Computed values

According to OFR2, a neutral missing magnesium atom (site 3 of 3) in Mg7Sb (P-6m2, No. 187) (48-atom cell) (remark: doubtful) has an electronic density of states near the Fermi level (within about 0.4 eV) of 0.423 states/eV per atom.
At the rev-vdW-DF2 level, Ti2PBi (P63/mmc, No. 194) shows an electronic density of states near the Fermi level (within about 0.4 eV) of 0.572 states/eV per atom.
At the BEEF-vdW level, ZrZn2Al5 (P-1, No. 2) shows an electronic density of states near the Fermi level (within about 0.4 eV) of 0.313 states/eV per atom.
At the LDA level, a neutral missing aluminum atom (next to 9 Al and 3 Ga) in Ga2Al3 (R-3m, No. 166) (65-atom cell) shows an electronic density of states near the Fermi level (within about 0.4 eV) of 0.380 states/eV per atom.
According to rMS-RPBEl, GaAl3N2As2 (Pm) has an electronic density of states near the Fermi level (within about 0.4 eV) of 0.041 states/eV per atom.
At the HSE level, a substitutional copper impurity at the ruthenium site in TbRuGa3 (Pm-3m, No. 221) (1 in 6) shows an electronic density of states near the Fermi level (within about 0.4 eV) of 0.291 states/eV per atom, a spin polarization near E_F of -0.25 %, a total magnetic moment per cell of 36.56 μB and a max. atomic spin moment m_s of 6.062 μB.
According to GGA-PBEsol, a substitutional nickel impurity at the palladium site in B2 PdCu (Pm-3m, No. 221) (1 in 16) has an electronic density of states near the Fermi level (within about 0.4 eV) of 1.137 states/eV per atom, a spin polarization near E_F of -5.61 %, a total magnetic moment per cell of 0.600 μB and a max. atomic spin moment m_s of 0.351 μB.
According to HSE, a substitutional cobalt impurity at the indium site (site 1 of 2) in In3Te4 (R-3m, No. 166) (1 in 12) has an electronic density of states near the Fermi level (within about 0.4 eV) of 0.259 states/eV per atom.
According to r²SCAN, CuAl2-type iron distannide (remark: not the ground state) has an electronic density of states near the Fermi level (within about 0.4 eV) of 0.505 states/eV per atom, a spin polarization near E_F of -17.10 % and a max. atomic spin moment m_s of 2.451 μB. In the lab, FeSn2 (I4/mcm) shows an ordered moment of 1.6 μB (tetragonal, for Fe, neutron diffraction).
At the LDA (VWN) level, Pt2CuAl (P4/mmm, No. 123) shows an electronic density of states near the Fermi level (within about 0.4 eV) of 0.214 states/eV per atom.
According to HSE12s, a substitutional silver impurity at the palladium site (site 4 of 4) in YPd9In2 (P4/mmm, No. 123) (1 in 18) has an electronic density of states near the Fermi level (within about 0.4 eV) of 0.294 states/eV per atom.
According to GGA-PBEsol, Be6NiZn (R-3m) has an electronic density of states near the Fermi level (within about 0.4 eV) of 0.199 states/eV per atom.